Q: What does optPBE-vdW give for HfZrPt16 (C2/m) (remark: doubtful: it includes the strain energy of another functional's geometry)?
A: The energy of mixing from HfPt8 and ZrPt8 in the I4/mmm structure is 0.039 meV/atom.